DFT results

Formula, Space group, Case, Theory, "Nearest-neighbour Y–N distance, charge state -3 [Å]", off-center displacement of Y (charge state -3) [Å], "Nearest-neighbour Y–N distance, charge state -5 [Å]", off-center displacement of Y (charge state -5) [Å]
α-silicon nitride, "P31c, #159", "yttrium incorporated on the silicon sublattice (Y_Si), Wyckoff 6c, CN = 4 (N), d_avg = 1.74 Å", HSE, 2.09, 0.27, 2.11, 0.56